crystal & space group & functional & remark & heat of formation [eV/atom] & lab value \\
\hline
Au2HgSiTe4 & I-42m & GGA-PBEsol & - & 0.01 & - \\
orthorhombic stannous oxide (SnO) & Cmce, #64 & r2SCAN meta-GGA & doubtful: it includes the strain energy of another functional's geometry & -1.20 & SnO (P4/nmm): formation enthalpy -280.7 kJ/mol (298 K) \\
orthorhombic Co2RuPdSi8 & Pmm2, #25 & MACE-MPA-0 (machine-learned potential) & - & -0.37 & - \\
NbZr3O8 & P-4m2 & RPBE & doubtful: it includes the strain energy of another functional's geometry & -2.92 & - \\